When an O vacancy holding one H in amorphous In-Sc oxide (In:Sc = 5:1) (charge state +1, H–In bonds 1.95 and 2.20 Å, H–Sc bond 2.28 Å, shortest H–O distance 2.55 Å) is calculated with DFT (r2SCAN) (remark: a learned potential made the glass; this method's wavenumbers just missed their lab check), the highest-frequency H vibrational mode (harmonic) is 1189 cm-1 and the net atomic charge of H from Bader analysis is -0.56 e.